crystal	symmetry	case	method	remark	result
HfO2/SiO2 bilayer on (001) silicon	-	Hf atom (bonded to 4 O at 1.88 to 2.09 Å; 2.3 Å from the defect's centre; 1.2 Å into the amorphous SiO2 from the SiO2/HfO2 interface nearest the channel's upper face) at an O vacancy (charge +2; 0.1 Å into the amorphous SiO2 from the SiO2/HfO2 interface nearest the channel's upper face) in a stack	HSE06	one small model of the interface; includes a wider rearrangement of the stack	ground-state intrinsic atomic orbital (IAO) charge on the hafnium atom 1.71 e
substitutional nitrogen (N_O) near the interface in an amorphous Al2O3-on-InGa3Zn2O8 stack, both layers amorphous	-	6.3 Å into the amorphous InGa3Zn2O8 from interface 1, at a site bonded to 1 Ga + 2 In + 1 Zn, Fermi level at the VBM of amorphous InGa3Zn2O8, against N2 molecules and O2 molecules	r²SCAN	one site in one model; not checked against measurements	ΔE_f, charge state 0 4.70 eV; ΔE_f, charge state -1 6.01 eV
Zr_Ru in a-Ru70Ta30	-	average over sites	RPBE on r2SCAN geometries	not checked against measurements; a learned potential made the glass	ΔE_sub, reference: bulk Zr, bulk Ru 0.08 eV
clean (110)-oriented NiAl surface	-	C atom (bonded to H and 2 C; one of 4 alike) of intact adsorbed benzotriazole, θ = 1.08 nm⁻²	r2SCAN ΔSCF on r2SCAN+rVV10 geometries	not checked against measurements	core-level C 1s binding-energy shift (relative to C bonded to H and 2 C in gaseous benzotriazole, a mean over 4 such atoms, after adding the adsorbate-free surface's work function) -1.26 eV; initial-state part of the C 1s shift (relative to C bonded to H and 2 C in gaseous benzotriazole, a mean over 4 such atoms, after adding the adsorbate-free surface's work function) 1.45 eV; final-state (screening) part of the C 1s shift (relative to C bonded to H and 2 C in gaseous benzotriazole, a mean over 4 such atoms, after adding the adsorbate-free surface's work function) -2.71 eV
the gas-phase protolysis Ru(Me-amd)2(CO)2 + CH3OH → Ru(Me-amd)(CH3O)(CO)2 + HMe-amd	-	HMe-amd: N,N'-dimethylacetamidine, Me-amd: N,N'-dimethylacetamidinate	transition-state theory with Eckart tunneling on ωB97M-V//ωB97X-D3(BJ)	this method missed its lab check on rates	base-10 logarithm of the high-pressure-limit probability of reaction per collision at 100 °C -14.5; base-10 logarithm of the high-pressure-limit probability of reaction per collision at 200 °C -11.0; base-10 logarithm of the high-pressure-limit probability of reaction per collision at 300 °C -9.1; base-10 logarithm of the high-pressure-limit probability of reaction per collision at 400 °C -8.5
reaction Ru(hfac)2(CO)2(g) + 11 HCHO(g) → Ru(s) + 3 C2H4(g) + 17 CO(g) + 12 HF(g)	-	hfac: hexafluoroacetylacetonate	RPBE//rev-vdW-DF2	this method missed its lab check, putting depositions too far uphill	reaction energy (electronic) 0.70 eV; reaction Gibbs energy at 200 °C with all gaseous species at partial pressures of 1 bar -15.01 eV; reaction Gibbs energy at 300 °C with all gaseous species at partial pressures of 1 bar -18.06 eV; reaction Gibbs energy at 400 °C with all gaseous species at partial pressures of 1 bar -21.10 eV
Cr segregated at the Σ9 (221)[1-10] symmetric tilt grain boundary in bcc Mo	-	solute on the Mo site 0.8 Å away from the interface plane, boundary area of 0.89 nm² per solute atom	r²SCAN	this method missed its lab check	dopant or impurity segregation energy, bulk Mo substitutional site as zero (negative if trapped) -0.33 eV
the aqueous cleavage of the Si-Si bond of Si(OH)3-SiH2F (a cluster model of silicon) by F⁻	-	3 further explicit waters, etchant at 1 mol/L, associative path	ωB97M-V/C-PCM//B3LYP-D4	this method missed its lab check	Gibbs free energy of the reactant complex relative to the separated reactants at 25 °C 4.5 kJ mol⁻¹; first transition-state free energy referenced to the reactants at infinite separation (silicon–fluorine bond formation, 25 °C) 25.0 kJ mol⁻¹; free energy ΔG of the reaction intermediate referenced to infinitely separated reactants (adduct, 25 °C) 8.9 kJ mol⁻¹; ΔG‡ measured from the separated reactants at 25 °C (TS2: Si–Si scission and H transfer) 37.5 kJ mol⁻¹; product-complex free energy at 25 °C, referenced to the free reactants -99.9 kJ mol⁻¹
gaseous RuFCl2	-	name: dichlorofluororuthenium	binary-encounter-Bethe (BEB) theory on G0W0 levels//ωB97X-D3(BJ)	not checked against measurements	total electron impact ionisation cross-section at 100 eV 12.7 Å²; total electron impact ionisation cross-section at 200 eV 10.4 Å²; total electron impact ionisation cross-section at 500 eV 6.29 Å²; total electron impact ionisation cross-section at 1000 eV 3.86 Å²
monoclinic hafnium oxide	P2_1/c	(Sc_Hf–Y_Hf) defect complex, net charge 0 e	r²SCAN	-	Bader effective charge of an individual Hf atom at a distance of 4.4 Å from the defect center 2.65 e; Bader effective charge of an individual O atom at a distance of 4.7 Å from the defect center -1.33 e
SiF3-CH2Cl cluster (modelling a low-k film, as deposited or after a plasma) undergoing Si-C bond cleavage by OH⁻ in water	-	with 3 extra explicit water molecules and 1 M etchant, via an associative route	ωB97M-V/SMD//B3LYP-D4	this method missed its lab check; no saddle was found, so a constrained structure stands in for it	electronic energy of TS1 (Si–O bond formation and H transfer) relative to the separated reactants -21.9 kJ mol⁻¹
OH-terminated α-cristobalite SiO2(101) bearing 4.9 single Si–OH groups per square nanometer	-	N atom (in C8H19HfN2; bonded to 2 C and Hf; accepting an H bond from O) of the adsorbed product of the step O-Hf(NEt2)3* → O-Hf(NEt2)(NEtCHMe)* + HNEt2 (earlier: Hf(NEt2)4 binds at O-H and loses NEt2 as HNEt2), θ = 0.61 nm⁻²	r2SCAN ΔSCF on r2SCAN+rVV10 geometries	not checked against measurements; the product may have lower forms	core-level N 1s binding-energy shift relative to N bonded to 2 C and Hf in gaseous Hf(NEt2)4 0.40 eV; initial-state part of the N 1s shift (relative to N bonded to 2 C and Hf in gaseous Hf(NEt2)4) 0.80 eV
Ti(0001) with 3.4 Br per nm² on its terrace	-	etch step *TiBr3 + *Br → TiBr4(g) (the Ti is an adatom, and takes Br from the terrace), 1.19 nm² cell	RPBE//r2SCAN+rVV10	not checked against measurements; its electronic state is in doubt; r2SCAN+rVV10's magnetism here may be an artefact; the initial surface has a lower form	ΔE to the separated products 3.60 eV; surface reaction energy before product desorption 0.12 eV
reaction MoBr4* → MoBr3* + Br* on Si-terminated tetragonal MoSi2(112) precovered with 4.0 N(CH3)2 per nm²	-	surface cell area 1.24 nm²	r2SCAN+rVV10//rev-vdW-DF2	the same calculation in rev-vdW-DF2 missed its lab check on clean surfaces' barriers; the surface itself rearranges; the layer rearranges into a higher form than its reference, and a lower one may exist; the path may rise further; only an estimate, as no saddle converged	transition-state energy relative to the gas-phase reactant 0.30 eV
H-covered 3C-SiC(001)-2×1	-	reaction NH3(g) + H* → NH2* + H2(g) (exchange with a surface group; the two bonds swap partners) at a surface Si atom, 1.52 nm² cell	RPBE//r2SCAN+rVV10	not checked against measurements	E_a from the adsorbed state 1.75 eV; ΔE‡ measured from the infinitely separated reactants 1.85 eV; barrier for the back reaction of the adsorbed products 1.84 eV; energetic span δE, max(E_j − E_i) with state j after state i, desorption included 1.85 eV
excess carbon atom in a-Ta50C25N25	-	one cell, ground-state site, nearest neighbors Ta at 2.21, 2.22, 2.30, 2.30, 2.31 and 2.35 Å, without ZPE correction	RPBE on rescaled r2SCAN geometries	not checked against measurements; a learned potential made the glass	E_sol per atom at the most stable site, diamond reference -0.37 eV
interstitial O in amorphous In-Ga-Zn oxide (In:Ga:Zn = 1:2:1)	-	mean over sites, Fermi level at the conduction band minimum, against ½O2	HSE06 (relaxed in HSE06)	a learned potential made the glass; not checked against measurements, and a related check on crystals missed	ΔE_f (charge -1) 0.20 eV
fluorinated bixbyite Y2O3(111), with 3.1 F per nm²	-	reaction Y* + 3 F* + 3 HI(g) → Y vacancy + YI3(g) + 3 HF(g) at a top Y atom (originally bonded to 3 O and 3 F), 1.94 nm² cell	rev-vdW-DF2//r2SCAN+rVV10	r2SCAN+rVV10 missed its lab check on which materials etch	overall reaction energy per atom removed 8.40 eV
clean β-Si3N4(0001) surface	-	etch step Br2(g) → Br (on 1 N and 1 Si) + Br (on 1 Si) (Br2 breaking its Br-Br bond), 1.50 nm² surface cell	r2SCAN+rVV10	the surface is metastable, as it has a lower form	zero-point vibrational energy (ZPVE) correction to the barrier height from the adsorbed state -0.01 eV; transition-state ZPVE relative to that of the separated reactants 0.02 eV; ΔZPE_ads (before reaction) 0.03 eV; ZPE correction to the reaction energy (separated reactants → product) 0.03 eV
O vacancy with added F near the interface of SiO2 on the polar faces of 4H-SiC (model 3)	-	0.8 Å into a-SiO2 from interface 1 (a-SiO2 on Si-face (0001) 4H-SiC)	r²SCAN	one site in one model; the passivant doesn't stay bonded at the defect; not checked against measurements	binding energy (positive if bound) relative to interstitial F 3.1 Å into the amorphous SiO2 (Fermi level at mid-gap of 4H-SiC) 1.26 eV; binding energy (positive if bound) relative to interstitial F 3.1 Å into the amorphous SiO2 (Fermi level at the CBM of 4H-SiC) 0.68 eV
amorphous InGaO_x (In/Ga = 2/1)	-	O atom (bonded to 2 In and 2 Ga; 3.90 Å from the defect) at an O vacancy holding one H (charge -1; as H on metal; the missing O was bonded to 1 In and 2 Ga; nearest metals In at 1.7 Å, Ga at 1.9 Å, Ga at 2.4 Å, In at 3.2 Å and Ga at 3.4 Å)	r²SCAN	such values missed their lab check; a learned potential made the glass; it may ionize in a larger cell; metals trap two of the electrons, and in HSE06 such forms are almost never as stable as charge +1	¹⁷O quadrupolar coupling constant C_Q 3.81 MHz; η_Q 0.46
rutile tin dioxide	-	Mn_Sn defect, total spin moment of 3 μB in the 0 charge state and 4 μB in the -1 charge state	HISS	the carrier changes its orbital on the way; such barriers missed their lab check, and real ones can be far lower	Marcus barrier height for electron trapping at the defect with charge 0 0.02 eV; ΔE_b for hole capture, q = -1 (classical, from potential energy curves along the configuration coordinate) 0.51 eV; Marcus barrier for valence-band hole capture by the -1 charge state 0.34 eV
bare monoclinic ZrO2(001)	-	etch step CH2F2(g) → CH2F (on 1 O and 1 Zr) + F (on 2 Zr), with the surface's Zr-O parted (CH2F2 breaking its C-F bond), 1.07 nm² cell	transition-state theory on HSE06-D3(BJ)//r2SCAN+rVV10	not checked against measurements; the surface is metastable, as it has a lower form	log10 r (r in s⁻¹ per free site) from the gas phase at 1 Torr, 25 °C -10.4; log10 r (r in s⁻¹ per free site) from the gas phase at 1 Torr, 250 °C -5.4; log10 r (r in s⁻¹ per free site) from the gas phase at 1 Torr, 600 °C -2.4; log10 of the unimolecular rate constant in s⁻¹ at 25 °C, adsorbed state to transition state -9.0; log10 of the unimolecular rate constant in s⁻¹ at 250 °C, adsorbed state to transition state 0.2; log10 of the unimolecular rate constant in s⁻¹ at 600 °C, adsorbed state to transition state 5.1
isolated H atom adsorbed on a bare, distorted cubic TaN(100) slab	-	-	transition-state theory on rev-vdW-DF2	the same calculation in r2SCAN+rVV10 missed its lab check on barriers; a soft, vacancy-free slab, unlike the real crystal	surface-diffusion hop rate per path, lowest-barrier direction, 25 °C 260 s⁻¹; surface-diffusion hop rate per path, lowest-barrier direction, 100 °C 36000 s⁻¹; surface-diffusion hop rate per path, lowest-barrier direction, 250 °C 1e+07 s⁻¹; surface-diffusion hop rate per path, lowest-barrier direction, 400 °C 2.4e+08 s⁻¹
a-SiO_x with x = 1.5 (simulation cell: Si44O66)	-	one triplet O2 molecule, site of lowest insertion energy in one supercell, nearest atom of the unperturbed glass 3.03 Å from its center, tightest contact O–O 3.10 Å	r2SCAN+rVV10	not checked against measurements; the glass is a bond-switching model; the search can miss sites where the gas takes an electron or reacts	solution energy (relative to the free gas, negative if bound) -0.29 eV; zero-point vibrational energy (ZPVE) correction to the solution energy 0.02 eV
perovskite SrZrO3 with 1 Sr replaced by La and 1 O by N in a supercell of 8 formula units	-	lowest in energy of the configurations tested, no applied stress, space group Pm, referred to pseudocubic axes a ≤ b ≤ c	PBEsol on r2SCAN+rVV10 geometries	not checked against measurements	average a-axis dynamical effective charge of strontium 2.51 e; bb component of the Born effective charge tensor averaged over Sr sites 2.57 e; mean cc component of the Born effective charge tensor of Sr 2.47 e; average a-axis dynamical effective charge of lanthanum 4.30 e; bb component of the Born effective charge tensor averaged over La sites 3.88 e; mean cc component of the Born effective charge tensor of La 3.52 e
amorphous In-Ga-Zn-O (In:Ga:Zn = 5:1:3)	-	O atom (bonded to 2 In and 1 Ga; 3.24 Å from the defect) at an O vacancy with one H 3.0 Å away (charge -1; as H on metal; the missing O was bonded to 1 Ga and 2 Zn; the metals nearest to the vacant site are Ga at 1.6 Å, Zn at 1.7 Å, Zn at 2.0 Å, Zn at 3.0 Å and Zn at 3.2 Å)	r²SCAN	not checked against measurements; a learned potential made the glass; it may ionize in a larger cell; metals trap two of the electrons, and in HSE06 such forms are almost never as stable as charge +1; without the cell's charged background, about 0.2 eV higher per unit of positive charge; with the core hole its sign may differ	initial-state O 1s core-level shift (CLS) from the mean O binding energy in the defect-free film -0.14 eV; initial-state O 1s core-level shift (CLS) from the same atom's binding energy in the pristine structure -0.29 eV
cubic diamond (carbon)	-	Hf_C defect, ground-state configuration in each charge state	r²SCAN	-	relaxation volume in charge state +1 with the Fermi level at the valence band maximum 15.9 Å^3; relaxation volume (charge state +1, electron reservoir at the CBM) 16.8 Å^3; (dE_f/dε_∥)_min over orientations, (001) biaxial strain, tension positive, q = +1, E_F = E_VBM -834 meV/%; max. slope of formation energy vs. (001) biaxial tensile strain across orientational variants of the defect, q = +1, E_F = VBM -784 meV/%; strain derivative of the defect formation energy for uniaxial stress along [110] (tensile strain positive), charge state +1, E_F at the VBM, minimum over defect orientations -567 meV/%; formation energy change per unit tensile strain under [110] uniaxial stress, highest value over orientations, q = +1, E_F at the valence band maximum -256 meV/%
F out-diffusion at Si-terminated NiSi2(111)	-	3 F* per cell, areal density 5.9 nm⁻², weakest-binding F emerging from its minimum-energy site ≤ 2.58 Å deep to its minimum-energy surface site, other F* staying adsorbed	r2SCAN+rVV10 + harmonic transition-state theory on rescaled rev-vdW-DF2 geometries and vibrations	not checked against measurements; a whole plane shifted sideways, so it may depend on the slab's size; the saddle leads to a state with another adatom moved	lg(k/s⁻¹) at 200 °C 0.7; lg(k/s⁻¹) at 300 °C 2.8; lg(k/s⁻¹) at 400 °C 4.3
luzonite Ga0.75Al0.25As	-	Fe_Al defect, atomically ordered alloy, growth limit most favourable to defect formation, iron and aluminum chemical potentials of 0 and -1.03 eV, respectively, measured from the elements	r2SCAN with HSE06 band edges	not checked against measurements	formation energy E_f of the defect with charge +1 for a Fermi level at the top of the valence band 1.23 eV; formation energy E_f of the defect with charge 0 for a Fermi level at the top of the valence band 0.92 eV; formation energy E_f of the defect with charge -1 for a Fermi level at the top of the valence band 1.73 eV; formation energy E_f of the defect with charge -2 for a Fermi level at the top of the valence band 3.42 eV; formation energy ΔE_f with the Fermi level at the center of the bandgap 0.89 eV
an extra Ag atom in amorphous Si4O5N2	-	mean over cells' lowest sites	PBEsol on r2SCAN geometries	not checked against measurements; a learned potential made the glass; charge or spin leaves the guest in some cells	E(0/+) - E_VBM 2.15 eV; E(-/0) - E_VBM 2.27 eV
CoSi2(111) with an Si-Co-Si surface trilayer, originally bare, with an adsorbed O density of 24.6 atoms nm⁻²	-	1.10 nm² surface cell	r2SCAN+rVV10	a rebuilt layer, which a real surface needn't reach; from a provisional projection; the slab may be too thin	mean ICOHP per O-Si bond, added O with 2 Si neighbors -9.00 eV; mean O-Si bond order (ICOBI) for added O bonded to 2 Si 0.76